Computed values

Within LDA, Ba3Pt2AuAs3 (#155) (remark: doubtful: it includes the strain energy of another functional's geometry) is found to have a ΔE_mix vs. P-6m2 BaAuAs and P-6m2 BaPtAs of -6.624 meV per atom.